Q: What does PBEsol on HSE06 geometries give for Si on Hf's site next to Y on Hf's site in HfO2 (space group Pca21) (charge 0, spin 1/2, about C1 symmetry, nucleus: Y with 8 O at 2.21 to 2.81 Å, part of the defect, 4.44 Å from the atom with the most spin) (remark: a lower, rearranged state exists; the electron may be partly the host's own)?
A: The Voronoi spin population of the atom is 0.000 electrons.